Simulation summary

crystal	symmetry	system	theory	remark	result
corundum (Al$_{2}$O$_{3}$)	-	carbon-magnesium pair (C$_\text{Al}$–Mg$_\text{Al}$), charge +2, spin 1, about C1 symmetry, nucleus: O with 3 Al at 1.79 to 1.87 Å, 2.55 Å from the atom with the most spin	hybrid DFT (HSE06)	-	isotropic ¹⁷O hyperfine coupling a -7.25 MHz; axial ¹⁷O hyperfine coupling b (A∥ = a + 2b) -4.29 MHz; quadrupole coupling eQVzz/h of ¹⁷O 3.71 MHz; field-gradient asymmetry η 0.27; net spin on the atom (in its Voronoi cell) 0.057 electrons; net s spin on the atom (in its PAW sphere) 0.002 electrons
monoclinic HfO2	P21/c	Nb on Hf's site next to interstitial O, charge -2, spin 1/2, about C1 symmetry, nucleus: O with 1 Nb at 2.03 Å, 3 Hf at 2.11 to 2.82 Å and 1 O at 2.31 Å, 2.03 Å from the atom with the most spin	hybrid DFT (HSE06)	-	isotropic ¹⁷O hyperfine coupling a 0.98 MHz; axial ¹⁷O hyperfine coupling b (A∥ = a + 2b) -4.02 MHz; quadrupole coupling eQVzz/h of ¹⁷O -2.10 MHz; field-gradient asymmetry η 0.53; net spin on the atom (in its Voronoi cell) 0.023 electrons; net p spin on the atom (in its PAW sphere) 0.006 electrons
monoclinic ZrO2	P21/c	Ti on Zr's site next to a vacancy of O, charge 0, spin 1, on the O site with 3 Zr at a mean 2.09 Å, about C1 symmetry, nucleus: O with 3 Zr at 2.06 to 2.12 Å, 3.67 Å from the atom with the most spin	hybrid DFT (HSE06)	-	isotropic ¹⁷O hyperfine coupling a -3.10 MHz; axial ¹⁷O hyperfine coupling b (A∥ = a + 2b) -1.22 MHz; quadrupole coupling eQVzz/h of ¹⁷O 0.73 MHz; field-gradient asymmetry η 0.63; net spin on the atom (in its Voronoi cell) 0.033 electrons; net s spin on the atom (in its PAW sphere) 0.001 electrons
zircon-type HfSiO$_{4}$	-	yttrium-yttrium pair (Y$_\text{Hf}$–Y$_\text{Hf}$), charge 0, spin 1, about C2h symmetry, nucleus: O with 1 Si at 1.62 Å, 1 Hf at 2.10 Å and 1 Y at 2.33 Å, 2.88 Å from the atom with the most spin, mean of 4 alike	PBEsol on HSE06 geometries	-	isotropic ¹⁷O hyperfine coupling a -0.99 MHz; axial ¹⁷O hyperfine coupling b (A∥ = a + 2b) -3.16 MHz; quadrupole coupling eQVzz/h of ¹⁷O -2.94 MHz; net spin on the atom (in its Voronoi cell) 0.043 electrons
ordered Hf$_{0.5}$Zr$_{0.5}$O$_{2}$	Pc	lanthanum-titanium pair (La$_\text{Zr}$–Ti$_\text{Hf}$), polar orthorhombic phase, Hf and Zr in alternate (001) planes, charge -2, spin 1/2, about C1 symmetry, nucleus: O with 1 Hf at 2.08 Å, 2 Zr at 2.08 to 2.19 Å and 1 Ti at 2.48 Å, 2.48 Å from the atom with the most spin	hybrid DFT (HSE06)	-	isotropic ¹⁷O hyperfine coupling a -3.08 MHz; axial ¹⁷O hyperfine coupling b (A∥ = a + 2b) -0.96 MHz; quadrupole coupling eQVzz/h of ¹⁷O -1.17 MHz; field-gradient asymmetry η 0.64; net spin on the atom (in its Voronoi cell) 0.008 electrons
A-type La$_{2}$O$_{3}$	-	scandium substituting for lanthanum, charge +1, spin 1/2, about Cs symmetry, nucleus: O with 1 Sc at 2.01 Å and 3 La at 2.45 to 2.62 Å, 3.01 Å from the atom with the most spin, mean of 2 alike	r2SCAN on HSE06 geometries	in a test radical the isotropic part was over 25% off the all-electron value	isotropic ¹⁷O hyperfine coupling a -9.08 MHz; axial ¹⁷O hyperfine coupling b (A∥ = a + 2b) -10.4 MHz
cubic Y2O3	Ia-3	Si on Y's site next to Zr on Y's site, charge +1, spin 1/2, on the Y site with 6 O at a mean 2.28 Å and the Y site with 6 O at a mean 2.28 Å, about C1 symmetry, nucleus: O with 1 Si at 1.66 Å, 2 Y at 2.49 to 2.66 Å and 1 Zr at 2.76 Å, 2.76 Å from the atom with the most spin	DD-PBE0 on HSE06 geometries	this charge is never the stable one	isotropic ¹⁷O hyperfine coupling a -39.8 MHz; axial ¹⁷O hyperfine coupling b (A∥ = a + 2b) -2.31 MHz; quadrupole coupling eQVzz/h of ¹⁷O -4.11 MHz; net spin on the atom (in its Voronoi cell) 0.060 electrons
α-quartz SiO$_{2}$	-	gallium-sodium pair (Ga$_\text{Si}$–Na$_\text{i}$), charge +1, spin 1/2, about C1 symmetry, nucleus: O with 1 Si at 1.60 Å and 1 Ga at 1.78 Å, 2.73 Å from the atom with the most spin	hybrid DFT (HSE06)	HSE06, which gave the structure, may spread the hole too far	isotropic ¹⁷O hyperfine coupling a -6.49 MHz; axial ¹⁷O hyperfine coupling b (A∥ = a + 2b) -14.7 MHz; quadrupole coupling eQVzz/h of ¹⁷O -4.98 MHz; field-gradient asymmetry η 0.33; net spin on the atom (in its Voronoi cell) 0.083 electrons; net s spin on the atom (in its PAW sphere) 0.002 electrons